PBE run on monoclinic Ga3InO6 (Pc, #7) finished: crystal density = 6.628 g/cm³, average nearest-neighbor distance = 1.991 angstrom, unit-cell edge length a = 5.198 angstrom, lattice constant b = 5.314 angstrom, cell parameter along the c axis = 9.215 angstrom, β (conventional cell) = 124.2 °
PBE run on orthorhombic TiZr2N3 (Immm, #71) finished: crystal density = 6.628 g/cm³, average nearest-neighbor distance = 2.219 angstrom, unit-cell edge length a = 3.178 angstrom, lattice constant b = 4.509 angstrom, cell parameter along the c axis = 9.524 angstrom, average nearest-neighbor distance around Zr (CN = 6) = 2.264 angstrom
PBE run on HfZrS4 (Imma) finished: crystal density = 4.661 g/cm³, average nearest-neighbor distance = 2.557 angstrom, unit-cell edge length a = 7.339 angstrom, lattice constant b = 7.410 angstrom, cell parameter along the c axis = 10.43 angstrom, average nearest-neighbor distance around Zr (CN = 6) = 2.577 angstrom
PBE run on trigonal Nb3Na2KO9 (P3m1, #156) finished: crystal density = 4.342 g/cm³, average nearest-neighbor distance = 2.041 angstrom, unit-cell edge length a = 5.664 angstrom, cell parameter along the c axis = 6.990 angstrom, average nearest-neighbor distance around K (CN = 12) = 2.849 angstrom, average nearest-neighbor distance around Na (CN = 12) = 2.848 angstrom
PBE run on orthorhombic La2Be3As3P (Amm2, #38) finished: crystal density = 4.338 g/cm³, average nearest-neighbor distance = 2.363 angstrom, unit-cell edge length a = 4.257 angstrom, lattice constant b = 7.582 angstrom, cell parameter along the c axis = 13.30 angstrom, average nearest-neighbor distance around P (CN = 2) = 2.160 angstrom
PBE run on trigonal InAl5N6 (P31m, #157) finished: crystal density = 4.048 g/cm³, average nearest-neighbor distance = 1.920 angstrom, unit-cell edge length a = 5.542 angstrom, cell parameter along the c axis = 5.148 angstrom, average nearest-neighbor distance around In (CN = 4) = 2.160 angstrom, average nearest-neighbor distance around Al (CN = 4) = 1.914 angstrom
r2SCAN run on cubic SnZn4SiO8 (F-43m, #216) finished: crystal density = 5.986 g/cm³, average nearest-neighbor distance = 1.876 angstrom, unit-cell edge length a = 8.411 angstrom, average nearest-neighbor distance around Zn (CN = 6) = 2.111 angstrom
PBEsol run on MgCdZn2O4 (Amm2) finished: crystal density = 5.142 g/cm³, average nearest-neighbor distance = 1.985 angstrom, unit-cell edge length a = 3.313 angstrom, lattice constant b = 7.836 angstrom, cell parameter along the c axis = 8.247 angstrom, average nearest-neighbor distance around Mg (CN = 4) = 1.999 angstrom
PBE run on orthorhombic GaAlIn2P3As (Pmm2, #25) finished: crystal density = 4.241 g/cm³, average nearest-neighbor distance = 2.459 angstrom, unit-cell edge length a = 4.089 angstrom, lattice constant b = 8.155 angstrom, cell parameter along the c axis = 5.802 angstrom, average nearest-neighbor distance around Al (CN = 4) = 2.443 angstrom
PBEsol run on monoclinic Ni2FeC (Cc, #9) finished: crystal density = 8.017 g/cm³, average nearest-neighbor distance = 1.865 angstrom, unit-cell edge length a = 7.855 angstrom, lattice constant b = 4.522 angstrom, cell parameter along the c axis = 5.052 angstrom, β (conventional cell) = 121.2 °
PBEsol run on orthorhombic RbCsB2C14 (Imm2, #44) finished: crystal density = 2.655 g/cm³, average nearest-neighbor distance = 1.634 angstrom, unit-cell edge length a = 5.057 angstrom, lattice constant b = 11.54 angstrom, cell parameter along the c axis = 8.748 angstrom, average nearest-neighbor distance around Cs (CN = 12) = 3.289 angstrom
PBE run on rock-salt HfC (Fm-3m) finished: crystal density = 12.61 g/cm³, average nearest-neighbor distance = 2.324 angstrom, average nearest-neighbor distance around C (CN = 6) = 2.324 angstrom [measured: density = 12.7 g/cm³ (face-centred cubic, theoretical density)]